Calculated properties

According to DFT-PBEsol, YAl2N3 in P-3m1 has a cell volume per atom of 10.4 Å^3/atom.